DFT results

formula	symmetry	functional	result
NaGaCl3	#14	r2SCAN+rVV10	⟨q_Bader⟩(Na) 0.89 e; ⟨q_Bader⟩(Ga) 1.14 e; ⟨q_Bader⟩(Cl) -0.68 e
Nd4Al2O9	P21/c	r2SCAN meta-GGA	average Bader volume per Nd atom 17.1 Å3; average Bader volume per Al atom 3.6 Å3; average Bader volume per O atom 16.8 Å3